Computed values

compound; space group; system; method; remark; EA [eV]
ilmenite NiTiO3(11-20) surface; -; t_film = 7.5 Å; GGA-PBEsol; not the ground state; 5.70
CuHfNS; R-3m; (11-20) surface, 5.4 Å film; r²SCAN; -; 4.30